Calculated properties

crystal  space group  theory  volume [Å³ per atom]
Zr2CrRe2B6  C2/c  PBE  11.1